Curie-Weiss temperature, by material and method

spinel MnCr2S4 (Fd-3m)
- calculated, DFT-r2SCAN: 37 K
- expt.: -10 K (spinel, magnetic susceptibility)
- expt.: -27 K (spinel, linear extrapolation of inverse susceptibility up to 800 K)

CoSO4 (Pnma)
- calculated, r²SCAN+U: -26 K
- expt.: -52 K (β)
- expt.: -24 K (β)

corundum-type Co4Nb2O9
- calculated, r²SCAN+U: -8.9 K
- expt.: -10 K

Cr2(SO4)3 (R-3)
- calculated, r²SCAN+U: 7.3 K
- expt.: 11 K (fit above 11 K)